DFT results

compound; system; theory; remark; initial-state O 1s core-level binding energy shift relative to the O average in the defect-free film [eV]; initial-state O 1s core-level binding energy shift relative to the same atom in the defect-free structure [eV]
amorphous InGaZnO4; "O atom (bonded to 1 In and 3 Zn; 2.88 Å from the defect) at an O vacancy holding one H (charge -1; as H on metal; the missing O was bonded to 1 Ga and 2 Zn; nearest metals Zn at 1.9 Å, Ga at 2.0 Å, Zn at 2.1 Å, Ga at 2.6 Å and Zn at 2.9 Å)"; DFT-r2SCAN; "not checked against measurements; a learned potential made the glass; metals trap two of the electrons, and in HSE06 such forms are almost never as stable as charge +1; includes a lasting rearrangement of the glass; without the cell's charged background, about 0.2 eV higher per unit of positive charge; with the core hole its sign may differ"; 0.60; 0.28